Computed values

formula  symmetry  case  functional  remark  result
rutile tin(IV) oxide  P42/mnm, no. 136  substitutional technetium on the tin site, charge +2, spin 1/2, about D2h symmetry, nucleus: O with 1 Tc at 1.89 Å and 2 Sn at 2.21 Å, 1.89 Å from the atom with the most spin, mean of 2 alike  HSE06  -  Fermi contact hyperfine coupling a_iso of ¹⁷O 2.08 MHz; anisotropic ¹⁷O hyperfine coupling constant b (A∥ = a + 2b) 2.54 MHz; ¹⁷O NQCC 2.80 MHz; EFG asymmetry parameter η 0.64; net spin within the atom's Voronoi cell -0.022 electrons; PAW-sphere s spin population of the atom -0.001 electrons
monoclinic ZrO2  P21/c  Sc on Zr's site next to Ta on Zr's site, charge +1, spin 1/2, about C1 symmetry, nucleus: O with 3 Zr at 2.06 to 2.16 Å, 2.75 Å from the atom with the most spin  r2SCAN on HSE06 geometries  in a test radical the isotropic part was over 25% off the all-electron value  Fermi contact hyperfine coupling a_iso of ¹⁷O -8.47 MHz; anisotropic ¹⁷O hyperfine coupling constant b (A∥ = a + 2b) -8.45 MHz
monoclinic hafnium dioxide  -  substitutional calcium on the hafnium site paired with substitutional tungsten on the hafnium site, charge -2, spin 1, about C1 symmetry, nucleus: O with 1 W at 1.97 Å, 1 Hf at 2.00 Å and 1 Ca at 2.34 Å, 1.97 Å from the atom with the most spin  HSE06  -  Fermi contact hyperfine coupling a_iso of ¹⁷O 0.80 MHz; anisotropic ¹⁷O hyperfine coupling constant b (A∥ = a + 2b) -2.90 MHz; ¹⁷O NQCC -2.87 MHz; EFG asymmetry parameter η 0.58; net spin within the atom's Voronoi cell 0.069 electrons; PAW-sphere p spin population of the atom 0.018 electrons
HfZrO4  Pc  Ti on Hf's site next to interstitial H, polar orthorhombic phase, Hf and Zr in alternate (001) planes, charge 0, spin 1/2, about C1 symmetry, nucleus: O with 1 H at 0.97 Å, 1 Ti at 2.15 Å, 1 Hf at 2.26 Å and 1 Zr at 2.33 Å, 2.15 Å from the atom with the most spin  PBEsol on HSE06 geometries  -  Fermi contact hyperfine coupling a_iso of ¹⁷O 3.33 MHz; anisotropic ¹⁷O hyperfine coupling constant b (A∥ = a + 2b) -1.19 MHz; ¹⁷O NQCC -5.52 MHz; net spin within the atom's Voronoi cell 0.009 electrons
MgO  Fm-3m  Ti on Mg's site next to a vacancy of Mg, charge +1, spin 1/2, about Cs symmetry, nucleus: O with 5 Mg at 2.12 to 2.23 Å, with the most spin  DD-PBE0 on HSE06 geometries  HSE06, which gave the structure, may spread the hole too far  Fermi contact hyperfine coupling a_iso of ¹⁷O -52.9 MHz; anisotropic ¹⁷O hyperfine coupling constant b (A∥ = a + 2b) -124 MHz; ¹⁷O NQCC -15.8 MHz; net spin within the atom's Voronoi cell 0.847 electrons
HfSiO4  I41/amd  La on Hf's site next to Si on Hf's site, charge -2, spin 1/2, about C1 symmetry, nucleus: O with 1 Si at 1.60 Å and 1 Hf at 2.10 Å, 2.6 Å from the atom with the most spin  HSE06  -  Fermi contact hyperfine coupling a_iso of ¹⁷O -57.6 MHz; anisotropic ¹⁷O hyperfine coupling constant b (A∥ = a + 2b) -4.59 MHz; ¹⁷O NQCC -2.66 MHz; EFG asymmetry parameter η 0.49; net spin within the atom's Voronoi cell 0.045 electrons; PAW-sphere s spin population of the atom 0.006 electrons
quartz (silicon(IV) oxide)  P3221, no. 154  substitutional zirconium on the silicon site paired with the sodium interstitial, charge 0, spin 1/2, about C1 symmetry, nucleus: O with 2 Si at 1.62 Å, 3.03 Å from the atom with the most spin  PBEsol on HSE06 geometries  this charge is never the stable one  Fermi contact hyperfine coupling a_iso of ¹⁷O -31.6 MHz; anisotropic ¹⁷O hyperfine coupling constant b (A∥ = a + 2b) -0.54 MHz; ¹⁷O NQCC -4.85 MHz; net spin within the atom's Voronoi cell 0.035 electrons
alpha-Al2O3  R-3c  La on Al's site next to La on Al's site, charge -1, spin 1/2, about C1 symmetry, nucleus: O with 4 Al at 1.87 to 2.04 Å, 3.04 Å from the atom with the most spin  DD-PBE0 on HSE06 geometries  -  Fermi contact hyperfine coupling a_iso of ¹⁷O -16.3 MHz; anisotropic ¹⁷O hyperfine coupling constant b (A∥ = a + 2b) -0.94 MHz; ¹⁷O NQCC 1.98 MHz; net spin within the atom's Voronoi cell 0.016 electrons
beta-Ga2O3  C2/m  K on Ga's site, charge +2, spin 2, on the Ga site with 4 O at a mean 1.84 Å, about C1 symmetry, nucleus: O with 3 Ga at 1.86 to 2.01 Å, 5.29 Å from the atom with the most spin  HSE06  a lower, rearranged state exists; the ground state is unsure  Fermi contact hyperfine coupling a_iso of ¹⁷O -12.1 MHz; anisotropic ¹⁷O hyperfine coupling constant b (A∥ = a + 2b) -15.0 MHz; ¹⁷O NQCC 3.03 MHz; EFG asymmetry parameter η 0.69; net spin within the atom's Voronoi cell 0.359 electrons; PAW-sphere s spin population of the atom 0.009 electrons
antiferrodistortive strontium titanium oxide  -  substitutional osmium on the titanium site, charge 0, spin 1, about C1 symmetry, nucleus: O with 1 Os at 1.94 Å, 1 Ti at 2.00 Å and 3 Sr at 2.68 to 2.78 Å, 1.94 Å from the atom with the most spin  PBEsol on HSE06 geometries  some of the distortion may be the host's own  Fermi contact hyperfine coupling a_iso of ¹⁷O -0.61 MHz; anisotropic ¹⁷O hyperfine coupling constant b (A∥ = a + 2b) 6.07 MHz; ¹⁷O NQCC -2.77 MHz; net spin within the atom's Voronoi cell 0.172 electrons
wurtzite zinc monoxide  -  substitutional rhodium on the zinc site, charge +1, spin 1, about C3v symmetry, nucleus: O with 3 Zn at 2.01 Å and 1 Rh at 2.07 Å, 2.07 Å from the atom with the most spin  HSE06  -  Fermi contact hyperfine coupling a_iso of ¹⁷O -0.28 MHz; anisotropic ¹⁷O hyperfine coupling constant b (A∥ = a + 2b) 1.45 MHz; ¹⁷O NQCC -3.43 MHz; EFG asymmetry parameter η 0.00; net spin within the atom's Voronoi cell -0.002 electrons; PAW-sphere p spin population of the atom -0.007 electrons
C-type yttrium(III) oxide  -  substitutional nitrogen on the oxygen site paired with substitutional silicon on the yttrium site, charge +3, spin 1/2, on the Y site with 6 O at a mean 2.28 Å, about C1 symmetry, nucleus: O with 1 N at 1.38 Å and 3 Y at 2.30 to 2.55 Å, 1.38 Å from the atom with the most spin  r2SCAN on HSE06 geometries  in a test radical the isotropic part was over 25% off the all-electron value  Fermi contact hyperfine coupling a_iso of ¹⁷O -32.5 MHz; anisotropic ¹⁷O hyperfine coupling constant b (A∥ = a + 2b) -34.4 MHz